DFT results

Q: What does DFT (r2SCAN) give for orthorhombic WTe2?
A: The W spin moment is 0.00 μ_B.